First-principles data

When the ligand transfer F* + HCOOH → HCOO* + HF, which hands HCOO to a top Mg atom (originally bonded to 5 F) on MgF2(110) (1.58 nm² cell) is calculated with r2SCAN+rVV10, the Bader charge on the reacting Mg atom in the transition state is 1.79 e, the Bader charge on the reacting F atom in the transition state is -0.88 e and the Bader charge on the reacting H atom in the transition state is 0.68 e.